Computed values

Calculations on In5AlPSb5 (space group Cm, #8) with PBE yield a heat of formation of -0.13 eV/atom.